Simulation summary

PBE0-D3(BJ)//ωB97X-D3(BJ) gives the gas-phase ion-pair formation e⁻ + GaF2Br → GaF2⁺ + Br⁻ + e⁻ (remark: not checked against measurements) a thermodynamic threshold energy at 0 K of 9.56 eV.

HSE06 on r²SCAN+rVV10 geometries predicts that scandium-doped tetragonal ZrO$_2$ (space group P42/nmc) with Sc on 6.25% of its cation sites and compensating vacancies on 1.56% of its O sites (clamped to the polar phase's (111) plane at +1% biaxial strain, in its own lowest orientation, one quasi-random Zr30Sc2O63 cell) (remark: not checked against measurements) has an energy of the highest filled state with respect to the polar Pca2_1 film's, with the anions as the alignment reference of -0.17 eV and a conduction-band offset relative to the polar Pca21 film (anion-aligned) of 0.44 eV.

DFT (PBEsol) predicts that a single Ru adatom on W(110) with Pb in a quarter of its top layer (remark: the same calculation in r2SCAN+rVV10 missed its lab check on metal adatoms; the adatom is metastable, as it's lower once it enters or rearranges the surface; the added element's arrangement is assumed) has an E$_{ads}$ (vs. isolated atom, negative = bound) of -6.629 eV.

scalar-relativistic ωB97M-V gives an isolated pair of neutral Li and Si atoms (lowest electronic state found, relative to the separate atoms) (remark: not checked against measurements) a two-body interaction energy at 1.2 Å separation of 8.206 eV, a two-body interaction energy at 1.3 Å separation of 5.877 eV, a two-body interaction energy at 1.4 Å separation of 4.132 eV, a two-body interaction energy at 1.5 Å separation of 2.739 eV, a two-body interaction energy at 1.6 Å separation of 1.368 eV and a two-body interaction energy at 1.8 Å separation of -0.397 eV.

r2SCAN meta-GGA predicts that diffusion of interstitial N in hexagonal Ru in No. 194 (remark: this method missed its lab check on diffusivities) has a classical migration barrier in the [001] direction (no zero-point correction) of 1.01 eV and a ZPE-corrected diffusion barrier along [001] of 1.01 eV.

optB88-vdW//r²SCAN+rVV10 predicts that the reaction O-H* + AlCl3 → O-AlCl2* + HCl on amorphous SiO2 with 4.1 OH per nm² (1.45 nm² cell) (remark: r2SCAN+rVV10 missed its lab check on barriers; one patch of a glass that a learned potential made; the slab has a lower form) has a transition-state level, with the zero of energy at the separated reactants of -1.09 eV.

rev-vdW-DF2 predicts that Ir(cyclo[CCHCHCHCH])(C2H4)2 adsorbed on Si-terminated IrSi(011) (axes b < a < c) has a Bader net charge Q$_{ads}$ of -1.84 e, a change in work function due to adsorption of one adsorbate per 1.57 nm² of -0.44 eV and a maximum harmonic vibrational wavenumber of the adsorbate of 3113 cm-1.

rev-vdW-DF2 predicts that F-precovered Ir(111) (13.6 × 10¹⁴ F cm⁻²): N$_2$* → 2 N* (1.03 nm² cell) (remark: this method missed its lab check on clean surfaces' barriers; the barrier may be too high, as the path starts above the reactants' lowest state) has an E$_{TS}$ − E$_{IS}$, with the adsorbed reactant as initial state of 3.72 eV, an activation energy of the reverse reaction from the separately adsorbed products of 1.07 eV, a transition-state energy referenced to the vapor-phase reactant of 2.70 eV and a TS energy shift, covered minus clean surface, gas-referenced of 0.87 eV.

optB88-vdW//rev-vdW-DF2 gives the step in which adsorbed Ir(C$_2$H$_5$)F$_5$ and adsorbed H react to give adsorbed IrF$_5$ and adsorbed C$_2$H$_6$ on Al/Ir-terminated IrAl(110) (remark: this method puts whole depositions too far uphill) a ΔE of reaction with adsorbates at infinite separation of -1.17 eV.

transition-state theory on ωB97M-V//r²SCAN+rVV10 gives the reaction [C4H12NSi]H* + Hf(NMe2)4 → [C4H12NSi]Hf(NMe2)3* + HNMe2 (Hf(NMe2)4 = tetrakis(dimethylamido)hafnium) at a full inhibitor layer of bis(dimethylamino)dimethylsilane (bound by SiMe2(NMe2)2 + 2 H* → SiC4H13N* + C2H7N; 2.0 per nm²) on amorphous WO$_3$, OH coverage 4.1 nm⁻² (native WOx model) (1.46 nm² cell, gas at 10 Pa) (remark: not checked against measurements; a structure isn't fully relaxed; from a constrained structure, not a true saddle; one patch of a glass that a learned potential made; other bonds change too; the reference layer relaxed to a lower form; with estimated vibrations) a base-10 logarithm of the per-site net rate in s⁻¹ at 150 °C, assuming no competing reactions of -14.7, a base-10 logarithm of the per-site net rate in s⁻¹ at 250 °C, assuming no competing reactions of -13.0 and a base-10 logarithm of the per-site net rate in s⁻¹ at 350 °C, assuming no competing reactions of -11.8.

r²SCAN+rVV10 in VASP gives atomic F on the mono-H Ge(100) 2×1 dimer surface (coverage 0.78 per nm²) (remark: not checked against measurements; a bond of the surface opens) an adsorption energy E$_{ads}$ (negative = exothermic) of -3.15 eV and an adsorption energy referenced to half a gas-phase F$_2$ molecule of -2.31 eV.

r2SCAN meta-GGA predicts that an O atom (bonded to 1 Hf at 2.04 Å and 3 W at 2.09 to 2.16 Å; 1.2 Å outside the electrode's outer plane) in a stack of amorphous HfO$_2$ sandwiched between two W(110) electrodes (remark: one small model of the interface; the stack has a lower, rebuilt form) has an oxygen net charge from Bader partitioning of the ground-state density of -1.33 e.

r²SCAN+rVV10 gives Mg-substituted wurtzite ZnO (16.7% cation-site substitution) ((0001) film at -1% biaxial strain, one quasi-random Zn40Mg8O48 cell) (remark: not checked against measurements) a thickness-mode electromechanical coupling coefficient kt² of 8.0 %.

r²SCAN + Boltzmann transport with a constant relaxation time gives Li8Pb3 in R-3m (r2SCAN structure) (remark: this method missed its lab check on Hall coefficients for a constant mean free path; so anisotropic that a polycrystal's value can lie far from the mean) a weak-field ordinary Hall coefficient at 295 K with the magnetic field along the a axis of -1.02 ×10⁻¹⁰ m³/C, a low-field ordinary Hall coefficient R$_H$ at 295 K for B ∥ c of 3.03 ×10⁻¹⁰ m³/C and an ordinary ⟨R$_H$⟩ (295 K, B → 0, orientation average) of 0.334 ×10⁻¹⁰ m³/C.

r²SCAN+rVV10 gives one HCl molecule in amorphous sp²-bonded BN (at one cell's lowest site, centred 2.8 Å from the nearest atom of the undisturbed glass, closest contact H to N 2.34 Å, at rest) (remark: the glass is a bond-switching model; for the intact gas, which may also react with the glass) a harmonic vibrational frequency of the guest's highest mode with the glass atoms frozen of 2700 cm-1, a 2nd highest harmonic frequency of the guest (host atoms fixed) of 480 cm-1, a 3rd highest harmonic normal-mode frequency of the gas species with the glass network fixed of 390 cm-1, a 4th highest harmonic frequency of the guest (host atoms fixed) of 180 cm-1, a 5th highest harmonic frequency of the guest (host atoms fixed) of 130 cm-1 and a 6th highest harmonic frequency of the guest (host atoms fixed) of 100 cm-1.

r²SCAN-D4//ωB97X-D3(BJ) gives gaseous OsOF2 (name: difluorooxoosmium) (remark: not checked against measurements) an IE_v of 9.71 eV, an adiabatic ionization energy (AIE) of 9.54 eV, a vertical EA of 1.62 eV, an electron affinity E(optimized neutral) − E(optimized anion) of 2.26 eV and a vertical detachment energy of the anion of 2.83 eV.